First-principles data

compound & system & theory & remark & segregation energy at the most favorable segregation site, referenced to the lowest-energy bulk Cu site (negative means segregation is favorable) [eV] \\
\hline
Zn-doped Σ3 (111)[1$\bar{1}$0] coherent twin grain boundary of fcc Cu & 1.51 solute atoms per nm² & DFT (PBEsol) & the same calculation in r2SCAN missed its lab check; the solute's site lies off the boundary plane & -0.01 \\